With DFT (PBEsol), we obtain for KSnSb (potassium tin antimonide) (P6_3mc, hexagonal) (remark: without LO-TO splitting) a maximum zone-center phonon frequency (no LO-TO splitting) of 176 1/cm.
With DFT (PBEsol), we obtain for HfZr3N4 (P-6m2) (remark: without LO-TO splitting) a maximum zone-center phonon frequency (no LO-TO splitting) of 650 1/cm.
Calculations on rock-salt TaC (Fm-3m, cubic) (at 4 GPa) with PET-OMAD-S (machine-learned potential) (remark: without LO-TO splitting) yield a maximum zone-center phonon frequency (no LO-TO splitting) of 577 1/cm.
Calculations on TaNbC (tantalum niobium carbide) (P3m1, trigonal) with DFT (r2SCAN) (remark: without LO-TO splitting) yield a maximum zone-center phonon frequency (no LO-TO splitting) of 635 1/cm.
Calculations on antifluorite K2Se (Fm-3m) with PET-OMAD-S (machine-learned potential) (remark: without LO-TO splitting) yield a maximum zone-center phonon frequency (no LO-TO splitting) of 119 1/cm.
With DFT (PBEsol), we obtain for beta1-Cu3Al (Fm-3m) (+2.4% biaxial strain in the (001) plane, other dimensions held) (remark: without LO-TO splitting) a maximum zone-center phonon frequency (no LO-TO splitting) of 272 1/cm.
Calculations on CaCd2P2 (calcium cadmium phosphide) (P-3m1, trigonal) with DFT (PBEsol) (remark: without LO-TO splitting) yield a maximum zone-center phonon frequency (no LO-TO splitting) of 254 1/cm.
With revPBE, we obtain for hexagonal close-packed Ag (+1% uniaxial strain along [1-100]) (remark: without LO-TO splitting) a maximum zone-center phonon frequency (no LO-TO splitting) of 169 1/cm.